DFT results

- In$_{7}$PAsSb$_{5}$ in P1, neutral vacant In site (Va$_\text{In}$) (site 2 of 7), 28-atom cell, μ$_{i}$ = μ$_{i}$(pure element): AM05 (remark: doubtful: it includes the strain energy of another functional's geometry) defect formation energy 2.37 eV
- LaRhNiSnAs in P4/nmm, (100) surface plane, t$_{film}$ = 6.4 Å: vdW-DF-cx density of states within about 0.2 eV of the Fermi level 0.911 states/eV per atom
- Ta$_{2}$VC$_{2}$ in R$\bar{3}$m, (11$\bar{2}$0) surface plane, t$_{film}$ = 6.1 Å: PET-OMAD-S (machine-learned potential) surface energy 3.52 J/m2
- AuCu3-type TmPt$_{3}$, (111) surface plane, t$_{film}$ = 4.7 Å: PBEsol net moment 0.46 μB/atom
- Sc$_{6}$Se$_{2}$S$_{3}$ in C2/m, (010) surface plane, t$_{film}$ = 5.5 Å: r2SCAN mean distance to the nearest neighbour 2.583 Å, distance between the film's outermost nuclei 4.003 Å, shortest distance between two atoms 2.509 Å
- Nb$_{6}$CP$_{2}$ in C2/m, Ta incorporated on the Nb sublattice (Ta$_\text{Nb}$) (14-fold site), substitution level 1/18: HISS density of states within about 0.4 eV of the Fermi level 0.332 states/eV per atom
- SrLa3Zn2 in P4/mmm, (101) surface, 14.5 Å film: PBEsol work function 3.08 eV
- Ca$_{2}$VO$_{4}$ in Pbam, (010) surface plane, t$_{film}$ = 13.7 Å: PBEsol ionization energy 2.26 eV